Formula  Case  Functional  Remark  Result
amorphous ZrO$_{2}$ film on amorphous Al$_{2}$O$_{3}$  interstitial H (charge +1; 2.2 Å into the amorphous Al2O3 from the interface; nearest its centre are H at 0.0 Å, O at 1.0 Å and O at 1.6 Å) in a stack  PBEsol on HSE06 geometries  atoms' shifts narrowly missed their lab check; one small model of the interface; includes a wider rearrangement of the stack  defect-induced initial-state ΔE$_{B}$(Al 2p) for one atom at a distance of 3.4 Å from the defect center 0.22 eV; defect-induced initial-state ΔE$_{B}$(O 1s) for one atom at a distance of 3.4 Å from the defect center 0.12 eV; defect-induced initial-state ΔE$_{B}$(O 1s) for one atom at a distance of 3.5 Å from the defect center 0.38 eV
monoclinic (P21/c) HfO2 with La on 12.5% of the cation sites and compensating vacancies on 3.12% of the O sites, with the dopants clustered on neighbouring sites  σ = 0, Hf$_{28}$La$_{4}$O$_{62}$ supercell  r2SCAN+rVV10  -  effective CN of La 6.4; mean bond length around La 2.392 Å; effective CN of Hf 6.4; mean bond length around Hf 2.119 Å; effective CN of O 3.2; mean bond length around O 2.136 Å
the gas-phase dissociative electron attachment e⁻ + cod → C8H11⁻ (SMILES [CH]1/C=C\CC/C=C\C1) + H  parent molecule: 1,5-cyclooctadiene  ωB97M-V//ωB97X-D3(BJ)  not checked against measurements  reaction threshold energy from thermochemistry at 0 K 3.04 eV
Hf(NH$_{2}$)$_{2}$⁻ formation by electron attachment to gas-phase HfCl(NH$_{2}$)$_{2}$ with loss of a neutral chlorine atom  -  ωB97M-V//ωB97X-D3(BJ)  not checked against measurements  reaction threshold energy from thermochemistry at 0 K 5.11 eV